Relaxed structures from a DFT study of H2 adsorbed on Ru(0001) precovered with 3.1 Me-amd per nm²

They can include metastable forms and reference structures, such as a clean host or a free molecule. Learned potentials proposed many of the starting structures, and made any amorphous part.

A slab (C20H47N10Ru100), relaxed in rev-vdW-DF2 with the first 50 atoms held:
177
Lattice="13.5531 0 0 -6.7765 11.7373 0 0 0 25" pbc="T T F"
Ru 0 1.565 6
Ru 2.711 1.565 6
Ru 5.421 1.565 6
Ru 8.132 1.565 6
Ru 10.842 1.565 6
Ru -1.355 3.912 6
Ru 1.355 3.912 6
Ru 4.066 3.912 6
Ru 6.777 3.912 6
Ru 9.487 3.912 6
Ru -2.711 6.26 6
Ru 0 6.26 6
Ru 2.711 6.26 6
Ru 5.421 6.26 6
Ru 8.132 6.26 6
Ru -4.066 8.607 6
Ru -1.355 8.607 6
Ru 1.355 8.607 6
Ru 4.066 8.607 6
Ru 6.776 8.607 6
Ru -5.421 10.955 6
Ru -2.711 10.955 6
Ru 0 10.955 6
Ru 2.711 10.955 6
Ru 5.421 10.955 6
Ru 1.355 0.782 8.138
Ru 4.066 0.782 8.138
Ru 6.777 0.782 8.138
Ru 9.487 0.782 8.138
Ru 12.198 0.782 8.138
Ru 0 3.13 8.138
Ru 2.711 3.13 8.138
Ru 5.421 3.13 8.138
Ru 8.132 3.13 8.138
Ru 10.843 3.13 8.138
Ru -1.355 5.477 8.138
Ru 1.355 5.477 8.138
Ru 4.066 5.477 8.138
Ru 6.777 5.477 8.138
Ru 9.487 5.477 8.138
Ru -2.711 7.825 8.138
Ru 0 7.825 8.138
Ru 2.711 7.825 8.138
Ru 5.421 7.825 8.138
Ru 8.132 7.825 8.138
Ru -4.066 10.172 8.138
Ru -1.355 10.172 8.138
Ru 1.355 10.172 8.138
Ru 4.066 10.172 8.138
Ru 6.777 10.172 8.138
Ru 0.001 1.561 10.266
Ru 2.708 1.561 10.277
Ru 5.421 1.565 10.262
Ru 8.134 1.572 10.276
Ru 10.835 1.557 10.257
Ru -1.343 3.922 10.264
Ru 1.362 3.913 10.264
Ru 4.069 3.898 10.271
Ru 6.782 3.912 10.284
Ru 9.47 3.917 10.268
Ru 8.134 6.24 10.285
Ru -2.704 6.26 10.278
Ru -0.001 6.256 10.295
Ru 2.694 6.257 10.276
Ru 5.437 6.261 10.28
Ru -4.068 8.607 10.268
Ru -1.345 8.607 10.273
Ru 1.359 8.598 10.28
Ru 4.071 8.608 10.279
Ru 6.764 8.595 10.276
Ru -0.006 10.949 10.266
Ru -5.422 10.966 10.271
Ru -2.701 10.958 10.265
Ru 2.714 10.958 10.269
Ru 5.416 10.959 10.257
Ru 6.785 0.747 12.302
Ru 9.473 0.778 12.314
Ru 12.19 0.836 12.328
Ru -0.012 3.108 12.293
Ru 2.722 3.142 12.307
Ru 5.402 3.126 12.31
Ru 10.854 3.078 12.288
Ru 4.068 5.419 12.301
Ru 2.767 7.83 12.346
Ru 8.129 7.833 12.317
Ru -4.074 10.163 12.304
Ru -1.336 10.193 12.31
Ru 1.346 10.204 12.305
Ru 6.809 10.15 12.345
Ru 1.366 0.8 12.406
Ru 4.059 0.787 12.396
Ru 8.11 3.123 12.412
Ru -1.409 5.476 12.368
Ru 1.323 5.456 12.403
Ru 6.812 5.461 12.42
Ru 9.552 5.487 12.356
Ru 0.044 7.826 12.41
Ru 5.371 7.83 12.375
Ru -2.724 7.851 12.37
Ru 4.021 10.173 12.435
H 5.572 11.044 13.315
H 8.101 9.418 13.449
H 3.682 5.531 14.248
N 4.008 7.662 14.233
N -2.638 5.457 14.252
H 10.907 3.317 14.353
N 1.546 0.802 14.504
N 3.869 0.846 14.483
N 7.864 3.203 14.517
N 7.183 5.426 14.491
N 1.007 5.489 14.483
N 0.342 7.714 14.494
N -2.827 7.764 14.459
N 3.843 9.953 14.531
H 5.878 1.351 14.593
H 1.038 3.399 14.581
H -3.011 9.84 14.611
H -0.506 1.126 14.727
H 8.285 1.159 14.65
H 8.217 7.239 14.682
H -0.351 9.682 14.671
H 10.519 0.278 14.793
C 4.011 6.367 14.922
H 6.481 7.382 14.949
C 10.997 4.209 15.016
C -2.754 6.584 15.036
C 2.716 0.731 15.148
C 7.343 6.725 15.134
C 4.007 8.762 15.06
C 1.232 4.263 15.239
C 7.495 4.31 15.169
C 0.737 6.62 15.15
C 0.337 0.727 15.313
C 5.093 0.971 15.262
C 8.233 2.037 15.314
H 4.99 6.081 15.328
C -3.109 8.952 15.259
C 0.23 8.952 15.256
H 1.224 9.41 15.435
C 3.769 11.108 15.413
H -1.585 4.099 15.53
H 2.284 4.158 15.581
H 6.86 11.418 15.574
H 5.446 0.003 15.671
H 10.179 4.111 15.746
H 3.252 6.327 15.718
H -4.141 8.942 15.655
H 9.231 2.163 15.777
H 2.853 11.083 16.033
H 4.986 1.693 16.094
H 7.517 1.805 16.12
H 0.567 4.166 16.117
H -2.408 9.078 16.101
H 4.641 11.181 16.087
H 0.413 1.322 16.242
H 7.53 6.674 16.22
H -0.272 8.816 16.231
C -2.845 6.434 16.536
C 4.242 8.639 16.548
C 2.733 0.494 16.646
C 7.345 4.25 16.678
C 0.91 6.686 16.658
H 9.724 6.029 16.826
H 5.134 9.225 16.823
H 6.659 3.428 16.933
H -2.088 5.734 16.915
H 1.5 7.571 16.934
H 4.4 7.609 16.877
H -4.841 11.534 16.935
H 3.688 0.068 16.971
H -2.72 7.392 17.049
H 6.916 5.168 17.092
H 1.423 5.805 17.055
H 3.4 9.063 17.118
H 2.573 1.429 17.21
H 8.294 4.04 17.197
H -0.058 6.777 17.177

A slab (C20H47N10Ru100), relaxed in rev-vdW-DF2 with the first 50 atoms held:
177
Lattice="13.5531 0 0 -6.7765 11.7373 0 0 0 25" pbc="T T F"
Ru 0 1.565 6
Ru 2.711 1.565 6
Ru 5.421 1.565 6
Ru 8.132 1.565 6
Ru 10.842 1.565 6
Ru -1.355 3.912 6
Ru 1.355 3.912 6
Ru 4.066 3.912 6
Ru 6.777 3.912 6
Ru 9.487 3.912 6
Ru -2.711 6.26 6
Ru 0 6.26 6
Ru 2.711 6.26 6
Ru 5.421 6.26 6
Ru 8.132 6.26 6
Ru -4.066 8.607 6
Ru -1.355 8.607 6
Ru 1.355 8.607 6
Ru 4.066 8.607 6
Ru 6.776 8.607 6
Ru -5.421 10.955 6
Ru -2.711 10.955 6
Ru 0 10.955 6
Ru 2.711 10.955 6
Ru 5.421 10.955 6
Ru 1.355 0.782 8.138
Ru 4.066 0.782 8.138
Ru 6.777 0.782 8.138
Ru 9.487 0.782 8.138
Ru 12.198 0.782 8.138
Ru 0 3.13 8.138
Ru 2.711 3.13 8.138
Ru 5.421 3.13 8.138
Ru 8.132 3.13 8.138
Ru 10.843 3.13 8.138
Ru -1.355 5.477 8.138
Ru 1.355 5.477 8.138
Ru 4.066 5.477 8.138
Ru 6.777 5.477 8.138
Ru 9.487 5.477 8.138
Ru -2.711 7.825 8.138
Ru 0 7.825 8.138
Ru 2.711 7.825 8.138
Ru 5.421 7.825 8.138
Ru 8.132 7.825 8.138
Ru -4.066 10.172 8.138
Ru -1.355 10.172 8.138
Ru 1.355 10.172 8.138
Ru 4.066 10.172 8.138
Ru 6.777 10.172 8.138
Ru 8.138 6.248 10.246
Ru 0.004 1.567 10.254
Ru 2.71 1.556 10.26
Ru 5.427 1.575 10.292
Ru 8.132 1.566 10.285
Ru 10.835 1.566 10.257
Ru -1.351 3.912 10.262
Ru 1.351 3.905 10.261
Ru 4.06 3.913 10.273
Ru 6.78 3.895 10.276
Ru 9.485 3.919 10.277
Ru -2.715 6.271 10.27
Ru -0.011 6.273 10.262
Ru 2.724 6.263 10.268
Ru 5.415 6.261 10.26
Ru -4.06 8.606 10.291
Ru -1.355 8.604 10.298
Ru 1.356 8.608 10.279
Ru 4.052 8.605 10.278
Ru 6.782 8.617 10.261
Ru -5.426 10.941 10.285
Ru -2.712 10.951 10.28
Ru 0.003 10.966 10.289
Ru 2.718 10.955 10.281
Ru 5.425 10.955 10.278
Ru 1.36 0.778 12.301
Ru 4.045 0.78 12.306
Ru 9.512 0.787 12.308
Ru -0.025 3.143 12.3
Ru 10.86 3.158 12.299
Ru -1.362 5.448 12.314
Ru 1.333 5.441 12.281
Ru 6.81 5.48 12.279
Ru 9.507 5.462 12.315
Ru 5.408 7.779 12.284
Ru -1.339 10.19 12.317
Ru 6.766 0.823 12.412
Ru 12.188 0.808 12.398
Ru 2.687 3.107 12.386
Ru 8.152 3.118 12.409
Ru 5.357 3.168 12.359
Ru 4.093 5.444 12.371
Ru -2.691 7.834 12.409
Ru 0.056 7.829 12.376
Ru 2.677 7.804 12.366
Ru 8.125 7.808 12.385
Ru -4.036 10.169 12.411
Ru 1.385 10.174 12.388
Ru 4.124 10.181 12.366
Ru 6.723 10.181 12.364
H 8.288 7.241 14.014
H 8.01 8.131 14.074
N 1.351 7.704 14.229
N 4.717 4.441 14.264
H 1.016 5.59 14.295
H 5.189 7.987 14.319
N 5.451 10.103 14.261
H 6.664 5.294 14.365
N 12.151 0.672 14.492
N 6.61 1.177 14.489
N 8.141 2.928 14.51
N 2.742 3.251 14.473
N -2.7 8.04 14.505
N -3.911 10.027 14.504
N 1.617 9.997 14.469
H 8.985 0.262 14.623
H -1.49 11.297 14.593
H -5.338 11.537 14.64
H 1.032 2.086 14.655
H 11.875 2.728 14.737
H 9.8 4.188 14.663
H -1.79 6.16 14.653
C 1.383 6.425 14.943
C 3.71 3.932 15.047
C 5.779 5.11 15.015
C 1.571 8.804 15.024
C 5.422 8.84 15.001
C 5.478 11.224 15.058
C 5.678 0.354 15.249
C 7.299 2.111 15.157
C -3.233 9.079 15.159
C 1.645 2.748 15.284
C 8.982 3.819 15.303
H 2.398 6.172 15.283
C -2.091 6.992 15.312
C -4.612 11.028 15.295
C 2.118 11.11 15.266
C 11.933 1.823 15.36
H 5.464 6.09 15.412
H 6.381 8.602 15.495
H 4.806 0.94 15.604
H 0.988 3.568 15.634
H 2.841 0.066 15.7
H 8.434 4.711 15.668
H 4.606 8.819 15.748
H 3.117 10.884 15.665
H 6.154 4.49 15.844
H 0.687 6.397 15.802
H -1.183 7.34 15.838
H 10.985 1.717 15.918
H -0.808 1.968 16.094
H -2.794 6.584 16.064
H -5.172 10.578 16.135
H 1.448 11.36 16.106
H -0.63 11.601 16.124
H 1.993 2.172 16.161
H 9.436 3.314 16.174
C 3.713 4.173 16.54
C 1.779 8.604 16.506
C 5.63 11.121 16.559
C 7.153 2.212 16.663
H 2.604 7.901 16.702
C -3.061 9.175 16.662
H 4.105 5.169 16.785
H 13.097 0.157 16.923
H 6.016 10.148 16.877
H 6.125 1.994 16.977
H 7.42 3.206 17.037
H 2.704 4.096 16.959
H 0.877 8.166 16.964
H -2.068 8.817 16.964
H 1.995 9.541 17.025
H -3.168 10.206 17.016
H 4.349 3.439 17.063
H 4.669 11.287 17.077
H 7.806 1.484 17.177
H -3.804 8.556 17.195

A slab (C20H47N10Ru100), relaxed in rev-vdW-DF2 with the first 50 atoms held:
177
Lattice="13.5531 0 0 -6.7765 11.7373 0 0 0 25" pbc="T T F"
Ru 0 1.565 6
Ru 2.711 1.565 6
Ru 5.421 1.565 6
Ru 8.132 1.565 6
Ru 10.842 1.565 6
Ru -1.355 3.912 6
Ru 1.355 3.912 6
Ru 4.066 3.912 6
Ru 6.777 3.912 6
Ru 9.487 3.912 6
Ru -2.711 6.26 6
Ru 0 6.26 6
Ru 2.711 6.26 6
Ru 5.421 6.26 6
Ru 8.132 6.26 6
Ru -4.066 8.607 6
Ru -1.355 8.607 6
Ru 1.355 8.607 6
Ru 4.066 8.607 6
Ru 6.776 8.607 6
Ru -5.421 10.955 6
Ru -2.711 10.955 6
Ru 0 10.955 6
Ru 2.711 10.955 6
Ru 5.421 10.955 6
Ru 1.355 0.782 8.138
Ru 4.066 0.782 8.138
Ru 6.777 0.782 8.138
Ru 9.487 0.782 8.138
Ru 12.198 0.782 8.138
Ru 0 3.13 8.138
Ru 2.711 3.13 8.138
Ru 5.421 3.13 8.138
Ru 8.132 3.13 8.138
Ru 10.843 3.13 8.138
Ru -1.355 5.477 8.138
Ru 1.355 5.477 8.138
Ru 4.066 5.477 8.138
Ru 6.777 5.477 8.138
Ru 9.487 5.477 8.138
Ru -2.711 7.825 8.138
Ru 0 7.825 8.138
Ru 2.711 7.825 8.138
Ru 5.421 7.825 8.138
Ru 8.132 7.825 8.138
Ru -4.066 10.172 8.138
Ru -1.355 10.172 8.138
Ru 1.355 10.172 8.138
Ru 4.066 10.172 8.138
Ru 6.777 10.172 8.138
Ru 0.001 1.561 10.266
Ru 2.708 1.561 10.277
Ru 5.421 1.565 10.262
Ru 8.134 1.572 10.276
Ru 10.835 1.557 10.257
Ru -1.343 3.922 10.264
Ru 1.363 3.914 10.264
Ru 4.069 3.898 10.271
Ru 6.782 3.912 10.284
Ru 9.47 3.917 10.268
Ru 8.135 6.24 10.285
Ru -2.704 6.261 10.278
Ru 0 6.256 10.295
Ru 2.694 6.257 10.277
Ru 5.437 6.262 10.28
Ru -4.068 8.608 10.268
Ru -1.345 8.607 10.272
Ru 1.36 8.598 10.28
Ru 4.071 8.608 10.279
Ru 6.765 8.596 10.276
Ru -0.005 10.949 10.266
Ru -5.421 10.967 10.271
Ru -2.7 10.958 10.265
Ru 2.714 10.958 10.269
Ru 5.416 10.959 10.257
Ru 6.785 0.748 12.302
Ru 9.473 0.778 12.314
Ru 12.191 0.837 12.328
Ru -0.012 3.109 12.293
Ru 2.722 3.142 12.307
Ru 5.402 3.127 12.31
Ru 10.854 3.079 12.288
Ru 4.069 5.419 12.301
Ru 2.768 7.831 12.346
Ru 8.129 7.834 12.317
Ru -4.074 10.163 12.304
Ru -1.336 10.192 12.31
Ru 1.347 10.204 12.304
Ru 6.809 10.151 12.345
Ru 1.367 0.801 12.406
Ru 4.06 0.786 12.396
Ru 8.11 3.123 12.412
Ru -1.409 5.476 12.368
Ru 1.324 5.457 12.404
Ru 6.813 5.461 12.419
Ru 9.552 5.487 12.356
Ru 0.044 7.826 12.41
Ru 5.372 7.83 12.375
Ru -2.723 7.851 12.371
Ru 4.022 10.174 12.434
H 5.577 11.048 13.318
H 8.101 9.42 13.449
H 3.682 5.536 14.249
N 4.016 7.665 14.232
N -2.634 5.456 14.252
H 10.891 3.317 14.352
N 1.55 0.809 14.504
N 3.874 0.837 14.483
N 7.867 3.204 14.518
N 7.19 5.428 14.49
N 1.018 5.494 14.486
N 0.346 7.718 14.493
N -2.823 7.763 14.46
N 3.848 9.956 14.531
H 5.892 1.304 14.59
H 1.087 3.406 14.585
H -3.02 9.838 14.612
H -0.501 1.143 14.725
H 8.294 1.162 14.653
H 8.224 7.243 14.668
H -0.351 9.685 14.668
H 10.522 0.281 14.792
C 4.019 6.37 14.921
C 11.001 4.207 15.014
C -2.744 6.583 15.037
H 6.491 7.383 14.96
C 2.719 0.732 15.148
C 7.356 6.727 15.132
C 4.017 8.766 15.06
C 1.253 4.273 15.247
C 7.5 4.312 15.169
C 0.747 6.627 15.15
C 0.34 0.745 15.314
C 5.098 0.95 15.262
C 8.236 2.04 15.317
H 5.001 6.081 15.319
C -3.105 8.949 15.261
C 0.236 8.959 15.252
H 1.229 9.42 15.422
C 3.775 11.111 15.412
H -1.574 4.088 15.513
H 2.299 4.189 15.61
H 6.859 11.438 15.583
H 3.268 6.333 15.723
H -4.133 8.932 15.669
H -1.344 11.72 15.687
H 9.231 2.169 15.785
H 10.192 4.116 15.756
H 2.861 11.085 16.035
H 5.004 1.687 16.082
H 7.516 1.806 16.119
H 0.573 4.165 16.112
H -2.397 9.081 16.096
H 4.65 11.186 16.083
H 0.419 1.345 16.239
H 7.56 6.674 16.214
H -0.259 8.825 16.23
C -2.817 6.434 16.537
C 4.263 8.643 16.545
C 2.734 0.504 16.648
C 7.353 4.257 16.678
C 0.924 6.698 16.657
H 9.751 6.043 16.841
H 5.155 9.233 16.814
H 6.675 3.43 16.938
H -2.064 5.725 16.906
H 1.521 7.581 16.927
H 4.428 7.614 16.873
H -4.843 11.55 16.941
H 3.686 0.076 16.977
H -2.672 7.391 17.048
H 6.918 5.173 17.088
H 1.432 5.816 17.057
H 3.423 9.064 17.122
H 2.578 1.444 17.206
H 8.306 4.056 17.196
H -0.041 6.799 17.179

A slab (C20H47N10Ru100), relaxed in rev-vdW-DF2 with the first 50 atoms held:
177
Lattice="13.5531 0 0 -6.7765 11.7373 0 0 0 25" pbc="T T F"
Ru 0 1.565 6
Ru 2.711 1.565 6
Ru 5.421 1.565 6
Ru 8.132 1.565 6
Ru 10.842 1.565 6
Ru -1.355 3.912 6
Ru 1.355 3.912 6
Ru 4.066 3.912 6
Ru 6.777 3.912 6
Ru 9.487 3.912 6
Ru -2.711 6.26 6
Ru 0 6.26 6
Ru 2.711 6.26 6
Ru 5.421 6.26 6
Ru 8.132 6.26 6
Ru -4.066 8.607 6
Ru -1.355 8.607 6
Ru 1.355 8.607 6
Ru 4.066 8.607 6
Ru 6.776 8.607 6
Ru -5.421 10.955 6
Ru -2.711 10.955 6
Ru 0 10.955 6
Ru 2.711 10.955 6
Ru 5.421 10.955 6
Ru 1.355 0.782 8.138
Ru 4.066 0.782 8.138
Ru 6.777 0.782 8.138
Ru 9.487 0.782 8.138
Ru 12.198 0.782 8.138
Ru 0 3.13 8.138
Ru 2.711 3.13 8.138
Ru 5.421 3.13 8.138
Ru 8.132 3.13 8.138
Ru 10.843 3.13 8.138
Ru -1.355 5.477 8.138
Ru 1.355 5.477 8.138
Ru 4.066 5.477 8.138
Ru 6.777 5.477 8.138
Ru 9.487 5.477 8.138
Ru -2.711 7.825 8.138
Ru 0 7.825 8.138
Ru 2.711 7.825 8.138
Ru 5.421 7.825 8.138
Ru 8.132 7.825 8.138
Ru -4.066 10.172 8.138
Ru -1.355 10.172 8.138
Ru 1.355 10.172 8.138
Ru 4.066 10.172 8.138
Ru 6.777 10.172 8.138
Ru 4.064 8.608 10.247
Ru 0.009 1.573 10.272
Ru 2.707 1.569 10.271
Ru 5.422 1.565 10.267
Ru 8.126 1.568 10.262
Ru 10.847 1.562 10.262
Ru -1.356 3.915 10.276
Ru 1.362 3.904 10.273
Ru 4.063 3.919 10.284
Ru 6.775 3.91 10.256
Ru 9.481 3.92 10.272
Ru -2.707 6.261 10.299
Ru -0.015 6.266 10.277
Ru 2.724 6.263 10.284
Ru 5.417 6.262 10.272
Ru 8.136 6.262 10.284
Ru -4.062 8.611 10.283
Ru -1.362 8.621 10.267
Ru 1.36 8.61 10.278
Ru 6.777 8.615 10.284
Ru -5.42 10.949 10.293
Ru -2.712 10.949 10.274
Ru 2.698 10.949 10.275
Ru 0.006 10.957 10.285
Ru 5.425 10.953 10.271
Ru 1.353 0.815 12.315
Ru 4.076 0.783 12.292
Ru 9.518 0.773 12.295
Ru 12.197 0.779 12.302
Ru 5.456 3.124 12.307
Ru 8.103 3.141 12.305
Ru 1.367 5.525 12.291
Ru 6.779 5.483 12.312
Ru 0.023 7.826 12.31
Ru 2.718 7.828 12.324
Ru 5.431 7.826 12.317
Ru 8.089 7.806 12.322
Ru -1.379 10.184 12.31
Ru 4.066 10.18 12.309
Ru 6.786 0.78 12.415
Ru -0.014 3.145 12.375
Ru 2.737 3.134 12.406
Ru 10.836 3.082 12.364
Ru -1.328 5.406 12.37
Ru 4.083 5.474 12.41
Ru 9.467 5.502 12.402
Ru -2.677 7.804 12.396
Ru -4.091 10.189 12.425
Ru 1.353 10.174 12.411
Ru 6.765 10.183 12.406
N -0.687 4.3 14.27
N 11 2.923 14.436
H 1.052 5.533 14.396
N -2.437 7.432 14.435
N 6.862 0.619 14.51
H 9.402 1.57 14.538
N 2.979 3.215 14.487
N 4.021 5.295 14.503
N 9.509 5.761 14.498
H -0.333 7.555 14.481
N 6.87 10.309 14.491
N -4.357 10.408 14.514
N 1.288 10.36 14.507
H 2.365 1.222 14.584
H 6.029 2.538 14.642
H 5.085 7.093 14.634
H 2.64 8.769 14.627
H 4.78 10.407 14.569
H 8.314 4.059 14.686
H -2.315 10.819 14.682
H -1.157 9.054 14.941
C -1.557 3.547 15.028
C -1.227 7.961 15.03
C 0.355 4.969 15.056
C -3.242 6.615 15.135
H 7.462 7.734 15.129
C 10.197 1.97 15.196
C 3.497 4.254 15.158
C -5.529 10.373 15.163
C 0.652 11.337 15.169
C 6.266 1.689 15.306
C 2.465 2.089 15.255
C 8.607 4.934 15.29
C 4.579 6.379 15.305
C 2.004 9.366 15.303
C 5.633 10.288 15.261
C -3.167 10.583 15.34
H 7.674 5.469 15.549
H 10.803 1.119 15.555
H 0.965 4.261 15.631
H 1.457 2.284 15.673
H -0.066 5.72 15.746
H 5.321 1.376 15.79
H 1.325 8.661 15.822
H 5.489 9.332 15.801
H 3.798 6.941 15.854
H 7.444 7.71 15.888
H -2.924 9.67 15.907
H 5.332 6.021 16.031
H 5.574 11.12 15.987
H 3.136 1.797 16.081
H 6.954 2.066 16.087
H 9.687 2.436 16.058
H -1.081 7.672 16.086
H 2.668 9.829 16.057
H -3.269 11.414 16.059
H 9.073 4.566 16.22
C -1.313 3.357 16.506
C -3.278 6.692 16.65
H -0.591 2.535 16.663
C 3.502 4.266 16.674
C -5.539 10.431 16.678
C 0.571 11.29 16.682
H 6.418 0.007 17.044
H 11.319 3.085 17.032
H -0.896 4.251 16.983
H 9.235 6.666 17
H -2.83 7.623 17.015
H -5.474 11.475 17.033
H 8.186 0.103 17.146
H 2.77 3.572 17.099
H 4.496 3.989 17.065
H 3.274 5.269 17.056
H -2.752 5.848 17.126
H -4.685 9.889 17.101
H 7.101 9.995 17.094
H 0.61 10.26 17.053

A slab (C20H47N10Ru100), relaxed in rev-vdW-DF2 with the first 50 atoms held:
177
Lattice="13.5531 0 0 -6.7765 11.7373 0 0 0 25" pbc="T T F"
Ru 0 1.565 6
Ru 2.711 1.565 6
Ru 5.421 1.565 6
Ru 8.132 1.565 6
Ru 10.842 1.565 6
Ru -1.355 3.912 6
Ru 1.355 3.912 6
Ru 4.066 3.912 6
Ru 6.777 3.912 6
Ru 9.487 3.912 6
Ru -2.711 6.26 6
Ru 0 6.26 6
Ru 2.711 6.26 6
Ru 5.421 6.26 6
Ru 8.132 6.26 6
Ru -4.066 8.607 6
Ru -1.355 8.607 6
Ru 1.355 8.607 6
Ru 4.066 8.607 6
Ru 6.776 8.607 6
Ru -5.421 10.955 6
Ru -2.711 10.955 6
Ru 0 10.955 6
Ru 2.711 10.955 6
Ru 5.421 10.955 6
Ru 1.355 0.782 8.138
Ru 4.066 0.782 8.138
Ru 6.777 0.782 8.138
Ru 9.487 0.782 8.138
Ru 12.198 0.782 8.138
Ru 0 3.13 8.138
Ru 2.711 3.13 8.138
Ru 5.421 3.13 8.138
Ru 8.132 3.13 8.138
Ru 10.843 3.13 8.138
Ru -1.355 5.477 8.138
Ru 1.355 5.477 8.138
Ru 4.066 5.477 8.138
Ru 6.777 5.477 8.138
Ru 9.487 5.477 8.138
Ru -2.711 7.825 8.138
Ru 0 7.825 8.138
Ru 2.711 7.825 8.138
Ru 5.421 7.825 8.138
Ru 8.132 7.825 8.138
Ru -4.066 10.172 8.138
Ru -1.355 10.172 8.138
Ru 1.355 10.172 8.138
Ru 4.066 10.172 8.138
Ru 6.777 10.172 8.138
Ru 0 1.556 10.262
Ru 2.714 1.575 10.292
Ru 5.42 1.567 10.283
Ru 8.132 1.563 10.265
Ru 10.84 1.56 10.268
Ru -1.362 3.903 10.264
Ru 1.35 3.913 10.275
Ru 4.067 3.896 10.275
Ru 6.771 3.916 10.277
Ru 9.487 3.911 10.267
Ru -2.728 6.273 10.267
Ru 0.012 6.26 10.271
Ru 2.697 6.261 10.269
Ru 5.428 6.263 10.267
Ru 8.133 6.266 10.274
Ru -4.069 8.604 10.297
Ru -1.363 8.605 10.276
Ru 1.348 8.6 10.265
Ru 4.068 8.608 10.274
Ru 6.777 8.606 10.279
Ru 5.413 10.948 10.279
Ru -5.422 10.954 10.274
Ru -2.712 10.964 10.287
Ru 0 10.956 10.266
Ru 2.716 10.952 10.283
Ru 1.35 0.783 12.307
Ru 6.805 0.776 12.303
Ru 12.21 0.794 12.301
Ru 8.155 3.15 12.307
Ru 10.811 3.139 12.306
Ru -1.386 5.439 12.287
Ru 9.476 5.448 12.319
Ru 4.104 5.511 12.295
Ru 6.784 5.479 12.316
Ru 2.691 7.799 12.309
Ru 5.396 7.792 12.315
Ru 1.348 10.142 12.299
Ru -4.058 10.197 12.317
Ru 4.065 0.818 12.413
Ru 9.49 0.769 12.414
Ru -0.028 3.108 12.388
Ru 5.439 3.123 12.405
Ru 2.642 3.169 12.368
Ru 1.383 5.452 12.378
Ru -2.66 7.833 12.387
Ru -0.018 7.807 12.367
Ru 8.119 7.832 12.417
Ru -1.328 10.171 12.385
Ru 4.027 10.158 12.396
Ru 6.796 10.169 12.388
N -1.393 7.706 14.228
N 2.016 4.407 14.253
H -1.81 5.612 14.291
H 3.968 5.272 14.355
N 9.589 0.576 14.515
N 4.005 1.111 14.502
N 5.46 2.928 14.501
N 0.01 3.266 14.476
N 8.007 8.029 14.508
N -1.029 9.988 14.46
N 6.966 10.107 14.467
N 3.7 10.162 14.476
H 12.47 0.014 14.586
H 6.335 0.256 14.595
H 7.081 4.239 14.627
H 4.721 8.334 14.626
H -4.021 11.176 14.622
H 11.775 2.209 14.651
H 9.101 2.6 14.694
H 8.748 6.081 14.694
C -1.394 6.425 14.94
C 1.003 3.915 15.044
C 3.077 5.088 14.999
C -1.014 8.782 14.993
C 7.584 9.131 15.141
C 4.677 2.065 15.161
C 4.065 8.973 15.24
C -0.373 11.068 15.19
C 3.17 11.191 15.152
C 6.476 11.268 15.193
C 3.201 0.191 15.293
C 9.109 1.694 15.322
C -1.106 2.8 15.291
C 6.288 3.842 15.283
H -0.389 6.128 15.273
C 8.556 6.959 15.332
H 0.694 10.846 15.342
H 0.488 0.285 15.36
H 2.754 6.075 15.374
H 3.176 8.363 15.499
H 8.076 1.533 15.681
H -1.695 3.642 15.699
H 5.721 4.714 15.664
H 2.371 0.706 15.812
H 3.456 4.478 15.835
H -2.087 6.43 15.803
H -4.035 7.244 15.798
H -0.779 2.158 16.129
H 6.78 3.347 16.138
H 7.858 6.649 16.133
H -2.98 11.385 16.052
H 9.757 1.9 16.194
H 4.611 9.213 16.17
H 6.021 11.007 16.166
H -0.844 11.265 16.17
H 0.48 7.996 16.312
C -0.483 8.534 16.383
C 1.047 4.137 16.537
C 7.826 9.268 16.631
C 4.579 2.14 16.673
C 2.973 11.068 16.651
H 1.351 5.165 16.779
H -4.762 8.826 16.91
H -0.312 9.461 16.935
H 2.644 10.055 16.918
H -5.718 10.317 16.945
H 9.001 0.037 17.025
H 3.583 1.842 17.023
H 4.784 3.15 17.045
H 1.782 3.467 17.014
H 0.074 3.953 17.003
H -1.164 7.904 16.973
H 5.305 1.46 17.153
H 7.048 8.746 17.216
H 3.914 11.259 17.196
H -2.893 10.408 18.308
H -2.614 10.325 19.001
